First-principles data

1. SrCoO6At in P312, no. 149, neutral interstitial O, 27-atom simulation cell: PBEsol net μ_spin per cell 2.065 μB, maximum site-projected spin moment 0.722 μB
2. Ti4WAl2C3 in R3m, no. 160, neutral W-on-Ti antisite (site 3 of 4), 40-atom simulation cell, with respect to the elemental phases: r2SCAN E_form 1.0 eV
3. Ta4ReWMn2 in Pmm2: MACE-MPA-0 (machine-learned potential) bulk modulus B0 301 GPa
4. CoAg in P-3m1, no. 164, (10-10) face, 9.3 Å slab: r2SCAN average distance from each atom to its closest neighbor 2.529 Å, film thickness (nucleus to nucleus) 8.141 Å, minimum nearest-neighbour distance 2.345 Å
5. MgNi2In in P6_3/mmc, no. 194, (10-10) face, 3.7 Å slab: HSEsol near-Fermi-level density of states (DOS, window half-width ≈ 0.2 eV) 0.547 states/eV per atom
6. Mg2IrSi2 in P4/mbm, neutral Ir vacancy, 40-atom cell: r2SCAN near-Fermi-level density of states (DOS, window half-width ≈ 0.4 eV) 0.192 states/eV per atom
7. K3CrO8 in I-42m, no. 121, neutral Li interstitial, 24-atom simulation cell: PBEsol (remark: doubtful: the cell isn't fully relaxed) calculated largest energy gap near the Fermi level 0.627 eV, calculated HOMO-LUMO energy gap ΔEHL 0.627 eV
8. Ga2B4As3Sb3 in P3m1: PBEsol calculated HOMO-LUMO energy gap ΔEHL 0.151 eV
9. Mg14ZnSi in P-6m2, no. 187: AM05 near-Fermi-level density of states (DOS, window half-width ≈ 0.4 eV) 0.410 states/eV per atom
10. IrPtTe6 in R-3, no. 148: PET-OMat-S (machine-learned potential) Hill shear modulus 33.10 GPa, modulus of elasticity (Hill average) 85.44 GPa, C11 120.1 GPa, C12 42.29 GPa, C13 47.07 GPa, C33 100.1 GPa
11. LaGa2Si2 in P-3m1, no. 164: r2SCAN near-Fermi-level density of states (DOS, window half-width ≈ 0.4 eV) 0.333 states/eV per atom
12. Ge5Si in R32, no. 155, Sn atom occupying a Si lattice site, 1 of 8 replaced: HSE06 calculated largest energy gap near the Fermi level 0.570 eV, calculated HOMO-LUMO energy gap ΔEHL 0.570 eV
13. ZrCrGe in P-62m: PET-OMat-S (machine-learned potential) C44 111.4 GPa, Voigt-Reuss-Hill Poisson ratio ν_VRH 0.280, speed of sound (longitudinal, polycrystalline) 5.737 km/s, vt (polycrystal) 3.173 km/s, Debye temperature from elastic constants 412.9 K
14. Ag8Al in I4/mmm, no. 139, (001) face, 8.1 Å slab: HISS calculated band-gap energy 0.0 eV
15. HfVS2Se2, neutral missing S atom (next to 1 Hf and 2 V) in a sheet, 36-atom simulation cell: optPBE-vdW near-Fermi-level density of states (DOS, window half-width ≈ 0.4 eV) 0.410 states/eV per atom, spin polarization ratio near the Fermi energy 53.92 %, net μ_spin per cell 7.984 μB, maximum site-projected spin moment 1.427 μB
16. Ti2AlO in P63/mmc, neutral O vacancy, 32-atom cell: HSE06 near-Fermi-level density of states (DOS, window half-width ≈ 0.4 eV) 0.429 states/eV per atom
17. Ti6Pb2O in P-3m1, no. 164: HSE06 calculated band-gap energy 0.0 eV
18. TiMnSb in Pnma, no. 62: BLYP (remark: doubtful) net magnetic moment μ 0.7 μB/atom
19. SnGe4Si9 in R3m, no. 160, neutral missing Si atom (site 5 of 9), 42-atom simulation cell: HSE06 near-Fermi-level density of states (DOS, window half-width ≈ 0.4 eV) 0.114 states/eV per atom
20. BePbZn6S8 in Cm, no. 8: GAM calculated largest energy gap near the Fermi level 1.179 eV, calculated HOMO-LUMO energy gap ΔEHL 1.179 eV
21. Ba2ZnReO6 in Fm-3m, Sr substituting for Ba, 1 in 8: r2SCAN a-axis length 8.078 Å, mean dopant–neighbour distance over the 12 closest atoms 2.824 Å, ΔV_atom/V_atom -0.807 %
22. NiAg2Cu4 in I4mm, (100) surface, 4.1 Å film: LDA (remark: doubtful) near-Fermi-level density of states (DOS, window half-width ≈ 0.2 eV) 0.608 states/eV per atom, spin polarization ratio near the Fermi energy -38.63 %
23. La2Mn2O3Se2 in I4/mmm, no. 139, (100) face, 4.0 Å slab: HSE06 (remark: not the ground state; doubtful: it includes the strain energy of another functional's geometry) surface energy σ 0.6 J/m²
24. Fe6AlSi5 in Immm, no. 71, (001) face, 17.5 Å slab: PBEsol surface energy σ 2.3 J/m²